Simulation summary

| Compound | System | Method | Remark | Result |
|---|---|---|---|---|
| F-covered α-cristobalite SiO2(101), 4.9 F per nm² | ligand transfer F* + AlCl3 → Cl* + AlFCl2, which hands Cl to a top Si atom (originally bonded to 3 O and 1 F), 1.63 nm^2 surface supercell | r2SCAN+rVV10 | - | zero-point vibrational energy correction to the barrier from the adsorbed state -0.01 eV; zero-point contribution to the energy of the transition state above the separated reactants 0.01 eV; ΔZPE_ads (before reaction) 0.02 eV; ZPVE correction to ΔE_rxn (separated products relative to separated reactants) -0.01 eV |
| otherwise H-covered diamond(001)-2×1 | reaction C2H4(g) → C2H4* (addition to dangling bonds; one C atom bonds to the bare site) at a bare C atom, H adsorbed on a neighbouring C atom, 1.01 nm² slab cell | r2SCAN+rVV10 | - | zero-point correction to Ea from the adsorbed state 0.00 eV; zero-point vibrational contribution to the energy of the activated complex, relative to the separated reactants 0.03 eV; zero-point vibrational energy (ZPVE) correction to the adsorption energy of the reactant before it reacts 0.03 eV; zero-point correction to ΔE_rxn, from the separated reactants to the product 0.08 eV |
| H/Si(001)-(2×1), H-covered everywhere but the reaction site | reaction GeH4(g) → GeH3* + H* (dissociative adsorption) at neighbouring atoms of two dimers in one row (bare Si and bare Si), periodic surface cell, 2.36 nm² | r2SCAN+rVV10 | the saddle may be that of another motion | zero-point correction to Ea from the adsorbed state -0.01 eV; zero-point vibrational contribution to the energy of the activated complex, relative to the separated reactants -0.02 eV |
| clean Si(001) 2×1 | reaction GeH4(g) → GeH3* + H* (dissociative adsorption; GeH3 goes to the C atom and H to the Si atom) at the two atoms of one dimer (bare Si and bare C), periodic surface cell, 2.36 nm² | r2SCAN+rVV10 | - | zero-point correction to Ea from the adsorbed state 0.00 eV; zero-point vibrational contribution to the energy of the activated complex, relative to the separated reactants 0.02 eV; zero-point vibrational energy (ZPVE) correction to the adsorption energy of the reactant before it reacts 0.01 eV; zero-point correction to ΔE_rxn, from the separated reactants to the product 0.06 eV |
| amorphous HfO2 with 6.7 F per nm² | ligand transfer F* + Hacac → acac* + HF, which hands acac to a top Hf atom (originally bonded to 5 F and 1 O), 1.19 nm² cell | r2SCAN+rVV10 | one patch of a glass that a learned potential made; the saddle may be that of another motion; the surface is metastable, as it has a lower form | zero-point vibrational energy correction to the barrier from the adsorbed state -0.02 eV; zero-point contribution to the energy of the transition state above the separated reactants 0.01 eV |
| GaN(0001), with NH2 on three in four of the top Ga atoms and NH3 on the rest | etch step *Ga + *NH2 + HF(g) → *Ga-F + NH3(g) (HF turning NH2 into NH3), 1.05 nm² cell | r2SCAN+rVV10 | the polar slab has an unscreened field; the saddle covers only a later part of the step | zero-point energy correction to the activation barrier, measured from the initial state of the path 0.04 eV; zero-point contribution to the energy of the transition state above the separated reactants 0.18 eV |
| hydroxylated wurtzite ZnO(0001), with 5.6 bridging OH per nm² | reaction O-InMe2* + H2O → O-InMe(OH)* + CH4 (co-reactant's ligand exchange; following O-H* + InMe3 → O-InMe2* + CH4; the grafted In is bonded to one O and one OH of the surface), 1.08 nm² cell | r2SCAN+rVV10 | the polar slab has an unscreened field | zero-point correction to Ea from the adsorbed state -0.09 eV; zero-point vibrational contribution to the energy of the activated complex, relative to the separated reactants 0.01 eV; zero-point vibrational energy (ZPVE) correction to the adsorption energy of the reactant before it reacts 0.10 eV; ZPE(separated products) − ZPE(separated reactants) 0.09 eV |
| H-covered Ge(001)-2×1 | reaction GaCl3(g) + H* → GaCl2* + HCl(g) (exchange with a surface group; the two bonds swap partners) at a surface Ge atom, 2.56 nm² cell | r2SCAN+rVV10 | - | zero-point correction to Ea from the adsorbed state -0.10 eV; zero-point vibrational contribution to the energy of the activated complex, relative to the separated reactants -0.08 eV; zero-point vibrational energy (ZPVE) correction to the adsorption energy of the reactant before it reacts 0.01 eV; ZPE(separated products) − ZPE(separated reactants) -0.03 eV |
| clean Ge(001) 2×1 | reaction PH3(g) → PH2* + H* (dissociative adsorption; PH2 goes to the Ge atom and H to the Sn atom) at neighbouring atoms of two dimers in one row (bare Ge and bare Sn), periodic surface cell, 2.56 nm² | r2SCAN+rVV10 | - | zero-point correction to Ea from the adsorbed state -0.13 eV; zero-point vibrational contribution to the energy of the activated complex, relative to the separated reactants -0.05 eV; zero-point vibrational energy (ZPVE) correction to the adsorption energy of the reactant before it reacts 0.08 eV; zero-point correction to ΔE_rxn, from the separated reactants to the product 0.01 eV |
| bare W(110) surface | reaction aniline → NHPh* + H* (dissociative adsorption), periodic surface cell, 1.13 nm² | r2SCAN+rVV10 | - | zero-point correction to Ea from the adsorbed state -0.20 eV; zero-point vibrational contribution to the energy of the activated complex, relative to the separated reactants -0.26 eV; zero-point vibrational energy (ZPVE) correction to the adsorption energy of the reactant before it reacts -0.06 eV; zero-point correction to ΔE_rxn, from the separated reactants to the product -0.22 eV |
| NH2/NH-terminated β-Si3N4(0001) (6.0 NH2/nm², 6.0 NH/nm²) | etch step (*N)2(*NH)Si(OCH3) + HF(g) → (*N)2(*NH)SiF + CH3OH(g) (HF replacing OCH3), supercell cross-section 1.50 nm² | r2SCAN+rVV10 | - | ZPE(TS) − ZPE(adsorbed reactant) -0.03 eV; zero-point energy difference, transition state minus isolated reactants 0.06 eV; zero-point vibrational energy (ZPVE) correction to the pre-reaction adsorption energy 0.09 eV; ΔE_ZPE (separated reactants → separated products) 0.05 eV |
| clean antimony-terminated silicon (001) surface, 2×1 | reaction Sn (adatom) + Sb (top layer) → Sn (top layer) + Sb (adatom) (an adatom's exchange into the top layer), periodic surface cell, 2.36 nm² | r2SCAN+rVV10 | - | zero-point correction to the activation barrier -0.01 eV |